Ag (001) surface, 6.1 Å film
functional: rev-vdW-DF2
work function φ: 4.61 eV
expt.: work function = 4.64 eV (fcc, single crystal, (001) face)